DFT results

Task: estimate the HSEsol result for Ti3Sn in Pm-3m (-0.5% uniaxial strain along [111]) (remark: doubtful).
Answer: average v_F 2.203 10⁵ m/s

Q: What does r2SCAN give for CdZnS2 in Cm?
A: The average distance from Cd to its 4 nearest neighbors is 2.533 Å.

Task: estimate the LDA result for GaKO2 in I-42d, no. 122.
Answer: lowest zone-center optical phonon frequency (negative if imaginary) 118.8 cm⁻¹

Task: estimate the HSE06 result for Al2In2SbAs3 in P-4m2, no. 115 (uniaxial strain ε = -1.5% along [001]).
Answer: calculated min. direct gap 1.097 eV, strain energy 1.082 meV atom⁻¹ and uniaxial stress (tension positive) -0.843 GPa

Q: What does LDA give for CaO2 in C2/c, no. 15 (+3% strain along [010], no Poisson relaxation)?
A: The calculated band gap E_g is 3.02 eV.

Task: estimate the r2SCAN result for ScLaNa2SeS3 in Pm, no. 6 (+2% (010) biaxial strain, out-of-plane dimension fixed).
Answer: calculated min. direct gap 2.304 eV

Q: What does MS-B86bl give for Cu2IrAg in P4/mmm (remark: doubtful)?
A: The average v_F is 4.745 10⁵ m/s.

Task: estimate the MVS result for CrLi2OF5 in Cm, no. 8.
Answer: net spin moment 0.11 Bohr magnetons per atom

Q: What does r2SCAN give for PbMn3 in Cmcm, no. 63 (remark: doubtful)?
A: The modulus of rigidity (Hill average) is 41.33 GPa, the E_Hill is 100.3 GPa, the ν (Hill average) is 0.213, the v_L (polycrystal) is 3.641 km/s, the transverse sound velocity v_t of the polycrystalline aggregate is 2.198 km/s and the θ_D from the mean sound velocity is 275.8 K.

Task: estimate the RPA@r²SCAN result for TiCu4Al in Cmmm.
Answer: ΔE_f -0.20 eV atom⁻¹

Q: What does rev-vdW-DF2 give for Al2CuAgSe4 in I-4, no. 82?
A: The ΔE_f is -0.60 eV atom⁻¹.

Q: What does r²SCAN-L give for Pt10RhIr in C2/m, no. 12?
A: The ΔE_f is 0.02 eV atom⁻¹.

Q: What does HSE06 give for MgLiN3O6 in R3m, no. 160?
A: The calculated min. direct gap is 4.213 eV.

Q: What does HSE06 give for Sr2K2NiO2Se2 in I4/mmm?
A: The ΔE_f is -1.60 eV atom⁻¹.

Task: estimate the PET-OMat-S (machine-learned potential) result for AlZnTa in P4/nmm, no. 129.
Answer: modulus of rigidity (Hill average) 54.73 GPa, E_Hill 142.9 GPa, elastic stiffness constant C11 157.3 GPa, elastic stiffness constant C12 114.6 GPa, elastic stiffness constant C13 77.98 GPa and elastic stiffness constant C33 256.0 GPa

Q: What does r2SCAN give for SnGeSi4 in P3m1, no. 156 (external pressure of 1 GPa)?
A: The a-axis length is 3.985 Å, the cell parameter along the c axis is 9.809 Å, the density is 3.739 g/cc, the avg. NN distance r_NN is 2.401 Å, the shortest center-to-vertex distance in the Ge coordination polyhedron is 2.403 Å and the maximum first-shell bond length around germanium is 2.427 Å.